Simulation summary

formula & case & theory & remark & N_contacts/A for O(film)–Mo(electrode) [per nm²] & d_min(O_film–Mo_electrode) [Å] & mean interfacial bond length between film O and electrode Mo [Å] & N_contacts/A for Sn(film)–Mo(electrode) [per nm²] & d_min(Sn_film–Mo_electrode) [Å] & mean interfacial bond length between film Sn and electrode Mo [Å] \\
\hline
a shorted capacitor of polar (Pca21) Hf0.5Zr0.5O2 (001) between Mo(110) electrodes & 8 cation planes thick, ordered alloy, bcc Mo strained to fit the film, single domain, polarization counted from cubic fluorite, with Sn in place of all the outermost cations at its top interface, polarized away from the top interface, at the interface that the polarization points away from & r²SCAN+rVV10 & not checked against measurements; an interface reacted & 21.5 & 1.98 & 2.09 & 16.4 & 2.81 & 3.20 \\